Simulation summary

crystal  symmetry  theory  E_mix (ref. InGa₅N₆ and InAl₅N₆, both P31m) [meV/atom]
monoclinic Al₃Ga₂InN₆  Cm  PET-OMAD-S (machine-learned potential)  -7.365